Calculated properties

Tl2Ba2Bi2Mg11F34 (space group P-1, no. 2) / r²SCAN / formation energy: -3.5 eV per atom
Ca3Lu2Si3O12 (space group Ia-3d, no. 230) / r²SCAN / bulk modulus: 134 GPa
LuTiTaO6 (space group P21/c, no. 14) / HSE / volume: 12 Å³ per atom
C10H17 (space group P-1), (1-20) surface / r2SCAN+rVV10 / surface energy: 0.1 J/m²
Ruddlesden–Popper Ba3Zr2O7 / MPB, on r2SCAN with the gap of HSE06 / least pitch of two waveguides at 532 nm: 925 nm
CuNb3O8 (space group P-1, no. 2), temperature: 300 / r²SCAN / lattice thermal conductivity in its best direction at 300 K by the Boltzmann equation in r2SCAN: 7.98 W/(m K) / mean lattice thermal conductivity with one isotope of each element at 300 K by the Boltzmann equation in r2SCAN: 5.75 W/(m K) / share of the heat-carrying phonons' scattering that is by four-phonon collisions at 300 K by the Boltzmann equation in r2SCAN: 10.3 % / free path beyond which half of the heat is carried at 300 K by the Boltzmann equation in r2SCAN: 12.2 nm / lattice thermal conductivity along a at 300 K by the Boltzmann equation in r2SCAN: 7.15 W/(m K) / lattice thermal conductivity along b at 300 K by the Boltzmann equation in r2SCAN: 7.39 W/(m K)
Zn2SeS (space group R3m), temperature: 300, mass of: S, mass: 9.0 / Boltzmann equation in r2SCAN+rVV10, with S's mass set to 9 / mean lattice thermal conductivity at 300 K by the Boltzmann equation in r2SCAN, with one element's mass changed: 18.90 W/(m K) / lattice thermal conductivity in its best direction at 300 K by the Boltzmann equation in r2SCAN, with one element's mass changed: 19.65 W/(m K) / lattice thermal conductivity in its worst direction at 300 K by the Boltzmann equation in r2SCAN, with one element's mass changed: 17.41 W/(m K) / ratio of the best direction's lattice thermal conductivity to the worst's at 300 K by the Boltzmann equation in r2SCAN, with one element's mass changed: 1.13 / mean lattice thermal conductivity with one isotope of each element at 300 K by the Boltzmann equation in r2SCAN, with one element's mass changed: 20.24 W/(m K) / mean width of the phonons, as a share of their frequency, at 300 K by the Boltzmann equation in r2SCAN, with one element's mass changed: 0.84 %
PbTiO3 (space group R3m), (11-20) surface / r²SCAN (remark: may be polar) / surface energy: 2.8 J/m²
(0001)-oriented ordered ZnGa1.25Al0.75O4 surface (space group R3m, no. 160) / r²SCAN (remark: may be polar) / surface energy: 1.9 J/m²
AgCd3 (space group Pm-3m) / r2SCAN, from the Fermi surface / mean plasma frequency: 9.03 eV
VClF2 (space group C2/m, no. 12), temperature: 300 / Boltzmann equation in r2SCAN+U+rVV10 / mean width of the phonons, as a share of their frequency, in r2SCAN+U with dispersion forces at 300 K: 3.6 % / share of the lattice thermal conductivity that is tunnelling between modes at 300 K by the Boltzmann equation in r2SCAN+U: 6.66 %
C12H11BNF3 (space group P1, no. 1) / r2SCAN+rVV10 / net magnetic moment: 0.0 μB per atom
NdTiNbO6 (space group Pna21) / r2SCANh (remark: 4f moments left out) / net magnetic moment: 0.0 μB per atom
CaFe3Ti4O12 (space group R3, no. 146) / r2SCAN+U / lowest optical vibration at Γ: 56 cm⁻¹
Rh2Si3Se3 (space group R-3) / r2SCAN+rVV10 / computed band gap: 0.9 eV
K2Cu3Se3 (space group C2/m) / r2SCAN+rVV10, from the optical spectrum / plasma energy of the free electrons: 1.70 eV
Na3SnBi2 (space group Imma) / r2SCAN+rVV10 / width of the clear window above the lowest plasmon: 0.00 eV / width of the hyperbolic range of photon energy: 1.43 eV / chroma C*: 1 / lightness L*: 83 / redness a*: -1 / yellowness b*: -1
Cs3NbTe4 (space group Pnma), (101) surface / r2SCAN+rVV10 / surface energy: 0.3 J/m²
Pt3Ge2 (space group P-3m1, no. 164) / GGA-PBEsol / net magnetic moment: 0.0 μB per atom
Sc2Mg6N (space group P-3m1, no. 164), compare: mixture / GGA-PBEsol / band gap in PBEsol: 0.00 eV
Li5RhN4 (space group P4/m, no. 83) / linear response in PBEsol / electron-phonon coupling λ: 0.62
YInO3 (space group R-3), (0001) surface / r2SCAN+rVV10 / surface energy: 1.5 J/m²
ordered In0.5Al1.5O3 (space group R3, no. 146), carriers: electrons / a thermal average over PBEsol's bands (fitted to HSE06's) / electrons' conductivity mass on HSE06's bands: 0.393 mₑ
BiAuTe (space group C2/c, no. 15) / r2SCAN+rVV10 / net magnetic moment: 0.0 μB per atom
Sn6ON7 (space group R3m) / r²SCAN / density: 7.21 g/cm³ / energy above competing phases: 157 meV/atom / cohesive energy: 4.02 eV/atom / states at Fermi level: 0.11 per eV per atom
kappa-Ga2O3 (space group Pna21, no. 33) / r²SCAN / net magnetic moment: 0.0 μB per atom
MgBeO2 (space group I-42d, no. 122), temperature: 300, grain: 20 / Boltzmann equation in r2SCAN+rVV10 / mean lattice thermal conductivity at 300 K by the Boltzmann equation in r2SCAN: 33.07 W/(m K) / lattice thermal conductivity in its worst direction at 300 K by the Boltzmann equation in r2SCAN: 30.14 W/(m K) / ratio of the best direction's lattice thermal conductivity to the worst's at 300 K by the Boltzmann equation in r2SCAN: 1.15 / mean width of the phonons, as a share of their frequency, at 300 K by the Boltzmann equation in r2SCAN: 0.60 % / share of the lattice thermal conductivity that is tunnelling between modes at 300 K by the Boltzmann equation in r2SCAN: 1.34 % / mean lattice thermal conductivity in r2SCAN with dispersion forces at 300 K in grains of 20 nm: 11.4 W/(m K)
TeS2O8 (space group C2, no. 5) / r2SCAN+rVV10 / formation energy: -1.2 eV per atom
NaTlS (space group Pnma, no. 62) / r²SCAN / volume: 25 Å³ per atom
MnMo2O4 (space group Fd-3m, no. 227) / r2SCAN+U (remark: the magnetic order is undecided) / largest atomic moment: 4.08 μB / magnetisation: 0.00 T / lead of parallel spins over the best other order: -138 meV per magnetic atom
HgCd2Te3 (space group Cmc21, no. 36) / r2SCAN+rVV10 / shear modulus: 13 GPa / Young's modulus: 35 GPa
Ca5Ti3Ta4N12 (space group P-3m1, no. 164) / r²SCAN / net magnetic moment: 0.0 μB per atom